Within HSE, substitutional Mg on the Sn site in cassiterite (tin(IV) oxide) (q = -1, S = 1/2, approximate Cs symmetry) is found to have a total magnesium spin population of 0.00 electrons, a total oxygen spin population of 1.02 electrons and a total tin spin population of -0.01 electrons.